* OH-terminated m-ZrO2(-111) (4.5 bridging OH nm⁻²), C atom (bonded to 3 H and C; one of 4 alike) of intact adsorbed Zr(NEtMe)4, at a coverage of 0.75/nm²: r2SCAN on r2SCAN+rVV10 geometries (remark: a bond of the surface opens) Bader charge on C in the ground state 0.08 e, Bader charge on C in the core-hole state, including the charge of the hole -1.09 e, Bader electrons gained by the adsorbate upon core-hole creation (overestimates the charge transfer) 0.13, max–min spread in initial-state C 1s chemical shifts among like atoms 0.16 eV
* hydroxylated alpha-phase Al2O3 (0001) with 15.3 × 10¹⁴ bridging OH groups per cm², C atom (in a molecule with no bond to the surface; bonded to H and 2 C) of intact adsorbed 2,2,6,6-tetramethyl-3,5-heptanedione (enol), at a coverage of 0.73/nm²: r2SCAN on r2SCAN+rVV10 geometries Bader charge on C in the ground state 0.09 e, Bader charge on C in the core-hole state, including the charge of the hole -1.25 e, Bader electrons gained by the adsorbate upon core-hole creation (overestimates the charge transfer) 0.07